monoclinic ZrO2 (P21/c), C on O's site next to N on O's site, charge 0, spin 1/2, on the O site with 4 Zr at a mean 2.21 Å and the O site with 3 Zr at a mean 2.09 Å, about C1 symmetry, nucleus: Zr with 5 O at 2.05 to 2.20 Å, 1 N at 2.11 Å and 1 C at 2.17 Å, 2.11 Å from the atom with the most spin
functional: r²SCAN on HSE06 geometries
remark: this charge is never the stable one; the isotropic part is numerically unsure by about 3 MHz; the isotropic part lacks core polarization; in a test radical the isotropic part was over 25% off the all-electron value
isotropic ⁹¹Zr hyperfine coupling a: 9.59 MHz